First-principles data

[r2SCAN+D3(BJ)] cubic perovskite barium stannate, Li_Sn defect, sublattice concentration 1/8: total spin moment per cell = 3 μ_B, highest spin moment of any atom = 0.293 μ_B
[DFT (PBEsol)] Rb2FeI4 (P2_1), V_I^{0} defect (site 3 of 4), supercell of 28 atoms: total spin moment per cell = 15 μ_B, highest spin moment of any atom = 3.204 μ_B